Simulation summary

| formula | symmetry | case | functional | remark | result |
|---|---|---|---|---|---|
| Ta5N6 | P63/mcm, No. 193 | Ca incorporated on the Ta sublattice, most favorable crystallographically distinct site | r2SCAN meta-GGA | - | Bader charge on Ca 1.37 e; local magnetic moment on Ca 0 μ_B; V_rel 5.1 Å³; minimum Ca-N distance 2.24 Å |
| added Ca atom in a-SiCN:H (H content 21 at.%) | - | q = +2, average of the lowest-energy sites of the cells | r2SCAN meta-GGA | the glass is a bond-switching model; the guest binds to a flaw of the glass in some cells | Bader charge on the Ca atom 1.60 e; N↑ − N↓ 0.0 μ_B |
| excess Ca atom in non-crystalline Ta3N5 | - | q = +2, average of the lowest-energy sites of the cells | r2SCAN meta-GGA | a learned potential made the glass | Bader charge on the Ca atom 1.57 e; N↑ − N↓ 0.0 μ_B |
| one extra Ca atom in phosphosilicate glass whose P:Si atomic ratio is 1:8 | - | charge state 0, averaged over cells | r2SCAN meta-GGA | the glass is a bond-switching model | Bader net charge q_B of Ca at the initial site of the migration path 1.64 e; total magnetization at the starting point of the migration path 0.0 μ_B; distance between Ca and the closest neighboring atom in the initial configuration for migration 2.19 Å; lattice strain energy of the amorphous network before the migration jump 7.04 eV |
| single Ca atom on free-standing ML 1T-TiS2 with a top-bottom S vacancy pair at the shortest possible separation | - | at its adsorption site | r2SCAN+rVV10 | - | Bader charge on the Ca atom 1.56 e; minimum Ca–S distance 2.68 Å; minimum Ca–Ti distance 3.17 Å |